compound; symmetry; case; theory; calculated band gap [eV]; measured
Ta2WB6 (tantalum tungsten boride); R-3m, no. 166; -; r2SCAN; 0.00; -
intermetallic NbAgGa2; P4/mmm, no. 123; -; HSE06; 0.00; -
In3GaP3Sb; R3m, no. 160; -; HISS; 1.16; -
C49 hafnium digermanide; -; +1% uniaxial deformation along [001]; HSE06; 0.00; unstrained HfGe2 (Cmcm): band gap 0 eV (a metal, no gap)
B3N2As; I-4m2, no. 119; uniaxial ε_[001] = -3.6%, ε_⊥ = 0; DSH; 1.77; -
La2W4PbSiGe2C2; I4mm; -; HISS; 0.00; -
MoCu2Ni; P4/mmm; on the lattice of MoRu2Ni; HSE12s; 0.00; -
MgZnSnO4 (magnesium zinc tin oxide); Imma, no. 74; -; HSE06; 3.93; -
InAl3P3Sb; R3m; -; SOGGA; 0.27; -
ScIr2Al3; P6/mmm; on the lattice of YIr2Al3; LAK; 0.00; -
intermetallic NbRh3In2; P4/mmm, no. 123; -; LDA; 0.00; -
CaMg2Se3 (calcium magnesium selenide); Immm, no. 71; in the CaMg2S3 lattice; GW (G0W0 from r2SCAN); 3.83; -